DFT results

## BaFeSi4O10 [P21212, #18], (001) surface plane, terminated by Ba over 2 O
r2SCAN+U results
atom-projected moment m of the Fe atoms closest to the surface: 3.43 μ_B

## Ca2MoO4 [Pbca, #61], (001) surface plane, terminated by O over Ca
r2SCAN+U results
atom-projected moment m of the Mo atoms closest to the surface: 1.03 μ_B

## Sc6MnSb2 [P-62m, #189], (10-10) surface plane, terminated by Sc over Sb
DFT-r2SCAN results
atom-projected moment m of the Sc atoms closest to the surface: 0.18 μ_B
atom-projected moment m of the Mn atoms closest to the surface: 3.33 μ_B

## NaEuAsS4 [Ama2, #40], (120) surface plane, terminated by a half layer of S over a half layer of EuS2, a half layer of S and As
DFT-r2SCAN results
atom-projected moment m of the Eu atoms closest to the surface: 6.60 μ_B

## Eu2AuGe3 [Fmmm, #69], (111) surface plane, terminated by AuGe over 2 Eu
DFT-r2SCAN results
atom-projected moment m of the Eu atoms closest to the surface: 6.85 μ_B

## Ba2CoGe2O7 [P-421m, #113], (100) surface plane, terminated by O over Ba
r2SCAN+U results
atom-projected moment m of the Co atoms closest to the surface: 2.41 μ_B

## EuF2 [Fm-3m], (111) surface, ending in F over Eu
DFT-r2SCAN results
atom-projected moment m of the Eu atoms closest to the surface: 6.77 μ_B

## DyFe2Ge2 [I4/mmm, #139], (103) surface plane, terminated by Fe over Ge
DFT-r2SCAN results
remark: 4f moments left out
atom-projected moment m of the Fe atoms closest to the surface: 2.71 μ_B